Simulation summary

Q: What does transition-state theory on optB88-vdW//r2SCAN+rVV10 give for the reaction C3H9Si* + H2 → C3H10Si + H* at a full inhibitor layer of (dimethylamino)trimethylsilane (bound by SiMe3(NMe2) + H* → SiC3H9* + C2H7N; 0.7 per nm²) on methylated amorphous SiO2 (a model of SiOCH), with 2.8 Si-CH3 and 1.4 OH per nm² (1.45 nm² cell, gas at 10 Pa) (remark: r2SCAN+rVV10 missed its lab check on layers' densities and losses; one patch of a glass that a learned potential made; the slab may have a lower form)?
A: The log10 of the net rate per site in s⁻¹, ignoring competing reactions (150 °C) is -28.1, the log10 of the net rate per site in s⁻¹, ignoring competing reactions (250 °C) is -22.2, the log10 of the net rate per site in s⁻¹, ignoring competing reactions (350 °C) is -18.2 and the log10 of the net rate per site in s⁻¹, ignoring competing reactions (450 °C) is -15.4.

Q: What does transition-state theory on HSE06-D3(BJ)//r2SCAN+rVV10 give for the reaction Mo(NtBu)2(NMe2)* + H2 → MoH(NtBu)2* + HNMe2 on amorphous Si3N4 with 4.3 NH2 and 4.3 NH per nm², carrying the product of N-H* + Mo(NtBu)2(NMe2)2 → N-Mo(NtBu)2(NMe2)* + HNMe2 (10 Pa gas pressure, 2.33 nm² cell) (remark: not checked against measurements; its edge-sharing tetrahedra may be unusually reactive; one patch of a glass that a learned potential made; the adsorbed and transition states count from slightly different forms of the surface; the reference surface relaxed to a lower form; the slab has a lower form)?
A: The log10 of the net rate per site in s⁻¹, ignoring competing reactions (150 °C) is -13.4, the log10 of the net rate per site in s⁻¹, ignoring competing reactions (250 °C) is -10.4, the log10 of the net rate per site in s⁻¹, ignoring competing reactions (350 °C) is -8.4 and the log10 of the net rate per site in s⁻¹, ignoring competing reactions (450 °C) is -7.0.

Task: estimate the transition-state theory on r2SCAN+rVV10 result for the reaction Hf(NMe2)4 → HfC8H24N4(H)* (in which the surface's O-H bond parts, with what it took from the surface in brackets; Hf(NMe2)4 = tetrakis(dimethylamido)hafnium) at a full inhibitor layer of CF3COOH (bound by CF3COOH + OH* → C2O2F3* + H2O; 4.2 per nm²), less one molecule per cell, on amorphous HfO2 with 6.7 OH per nm² (1.19 nm² cell, gas at 10 Pa) (remark: not checked against measurements; from a constrained structure, not a true saddle; one patch of a glass that a learned potential made; the product can fall back, so it assumes a further step that takes 1 s; with estimated vibrations).
Answer: log10 of the net rate per site in s⁻¹, ignoring competing reactions (150 °C) -7.1, log10 of the net rate per site in s⁻¹, ignoring competing reactions (250 °C) -9.7 and log10 of the net rate per site in s⁻¹, ignoring competing reactions (350 °C) -11.5

Q: What does transition-state theory on r2SCAN+rVV10 give for the reaction Hf(OtBu)4 → Hf(OtBu)3* + OtBu* (Hf(OtBu)4 = tetrakis(tert-butoxo)hafnium) at a full inhibitor layer of bis(dimethylamino)dimethylsilane (bound by SiMe2(NMe2)2 → SiC4H12N* + C2H6N*; 1.3 per nm²) on clean W(110) (10 Pa gas pressure, 1.48 nm² cell) (remark: not checked against measurements; from a constrained structure, not a true saddle; the final products' energy is unknown; the inhibitors move aside, over an unknown barrier; with estimated vibrations)?
A: The log10 of the net rate per site in s⁻¹, ignoring competing reactions (150 °C) is -34.2, the log10 of the net rate per site in s⁻¹, ignoring competing reactions (250 °C) is -29.0 and the log10 of the net rate per site in s⁻¹, ignoring competing reactions (350 °C) is -25.5.

Task: estimate the transition-state theory on rev-vdW-DF2//r2SCAN+rVV10 result for the reaction Hf(NMe2)4 → C8H23HfN4* + H* (by C-H scission; Hf(NMe2)4 = tetrakis(dimethylamido)hafnium) at a full inhibitor layer of acetic acid (bound by AcOH → C2H3O2* + ½ H2; 7.6 per nm²), less one molecule per cell, on bare Ru(0001) (1.57 nm² cell, gas at 10 Pa) (remark: not checked against measurements; a product has no bond to the surface, and might desorb; an unconfirmed saddle; assumes that the H is carried off; with estimated vibrations).
Answer: log10 of the net rate per site in s⁻¹, ignoring competing reactions (150 °C) -13.2, log10 of the net rate per site in s⁻¹, ignoring competing reactions (250 °C) -12.0 and log10 of the net rate per site in s⁻¹, ignoring competing reactions (350 °C) -11.1

Task: estimate the transition-state theory on rev-vdW-DF2//r2SCAN+rVV10 result for the reaction [C4H9O3P]H* + HfCl4 → [C4H9O3P]HfCl3* + HCl at a full inhibitor layer of butylphosphonic acid (bound by BuPO3H2 → PC4H10O3* + ½ H2; 5.9 per nm²), less one molecule per cell, on clean Mo(110) (10 Pa gas pressure, 1.54 nm² cell) (remark: not checked against measurements; a higher saddle may lie on the way; a lower path may exist; the reference layer relaxed to a lower form; with estimated vibrations).
Answer: log10 of the net rate per site in s⁻¹, ignoring competing reactions (150 °C) -26.7, log10 of the net rate per site in s⁻¹, ignoring competing reactions (250 °C) -21.6 and log10 of the net rate per site in s⁻¹, ignoring competing reactions (350 °C) -18.2

Task: estimate the transition-state theory on optB88-vdW//r2SCAN+rVV10 result for the reaction [C2F3O2]* + Hf(NMe2)4 → NMe2* + [C2F3O2]Hf(NMe2)3* (Hf(NMe2)4 = tetrakis(dimethylamido)hafnium) at a full inhibitor layer of CF3COOH (bound by CF3COOH → C2O2F3* + ½ H2; 6.1 per nm²) on bare Cu(111) (1.48 nm² cell, gas at 10 Pa) (remark: not checked against measurements; a lower path may exist; from a constrained structure, not a true saddle; the adsorbed precursor is ionized, so this holds only at about one per cell; the final products' energy is unknown; with estimated vibrations).
Answer: log10 of the net rate per site in s⁻¹, ignoring competing reactions (150 °C) -52.2, log10 of the net rate per site in s⁻¹, ignoring competing reactions (250 °C) -43.2 and log10 of the net rate per site in s⁻¹, ignoring competing reactions (350 °C) -37.1

Q: What does transition-state theory on rev-vdW-DF2//r2SCAN+rVV10 give for the reaction C3H9OSi* + H2O → C3H10OSi + OH* at a full inhibitor layer of (dimethylamino)trimethylsilane (bound by SiMe3(NMe2) + H* → SiC3H9* + C2H7N; 2.7 per nm²) on amorphous Al$_{2}$O$_{3}$ with 7.2×10¹⁴ OH/cm² (10 Pa gas pressure, 1.11 nm² cell) (remark: r2SCAN+rVV10 missed its lab check on layers' densities and losses; a higher saddle may lie on the way; one patch of a glass that a learned potential made; other bonds change too; the slab has a lower form)?
A: The log10 of the net rate per site in s⁻¹, ignoring competing reactions (150 °C) is -5.2, the log10 of the net rate per site in s⁻¹, ignoring competing reactions (250 °C) is -4.1, the log10 of the net rate per site in s⁻¹, ignoring competing reactions (350 °C) is -3.4 and the log10 of the net rate per site in s⁻¹, ignoring competing reactions (450 °C) is -2.8.